{"compound": "InMe3 adsorbed on amorphous SiO2 with 4.1 OH per nm²", "system": "intact molecule, surface coverage 0.69 nm^-2", "method": "CCSD(T)-corrected RPA+rSE//r²SCAN+rVV10", "remark": "not checked against measurements; the cluster correction is less sure than usual; one small patch, and a learned potential made the glass; the surface is metastable, as it has a lower form", "adsorbate binding energy E_b (more negative = stronger binding) [eV]": -0.70}